DFT results

With HSE06 on r²SCAN geometries, we obtain for an In atom (bonded to 5 O; to 4 O without the defect; 3.93 Å from the defect) at interstitial H (charge -1; as H on metal; nearest metals Zn at 1.6 Å, Zn at 1.7 Å, Zn at 2.8 Å, Zn at 3.1 Å and Zn at 3.2 Å) in a-InZnO (In:Zn = 1:3) (remark: such values missed their lab check, which had only other elements; a learned potential made the glass; usually not the lowest form at this charge; includes a lasting rearrangement of the glass) a C_Q(¹¹⁵In) of -228 MHz.

Calculations on an In atom (bonded to 7 O; to 6 O without the defect; 3.99 Å from the defect) at interstitial H (charge -1; as H on metal; nearest metals In at 1.8 Å, In at 1.9 Å, In at 2.9 Å, In at 3.2 Å and In at 3.3 Å) in amorphous In-Ga oxide (In:Ga = 3:1) with r2SCAN meta-GGA (remark: such values missed their lab check, which had only other elements; a learned potential made the glass; usually not the lowest form at this charge) yield a C_Q(¹¹⁵In) of -172 MHz and an EFG asymmetry parameter η of 0.46.